Calculated properties

Q: What does DD-PBE0 on HSE06 geometries give for Mg-site Tc (Tc_Mg) in magnesium oxide (MgO) (charge 0, spin 1/2, about D4h symmetry, nucleus: Tc with 6 O at 2.15 to 2.21 Å, part of the defect and with the most spin) (remark: not checked against measurements)?
A: The quadrupole coupling constant CQ of ⁹⁹Tc is 45.9 MHz.

Q: What does HSE06 give for Zn-site Tc in wurtzite ZnO in No. 186 (charge +3, spin 1, about C3v symmetry, nucleus: Tc with 5 O at 1.83 to 2.11 Å, part of the defect and with the most spin) (remark: not checked against measurements)?
A: The quadrupole coupling constant CQ of ⁹⁹Tc is 47.2 MHz and the asymmetry parameter η is 0.00.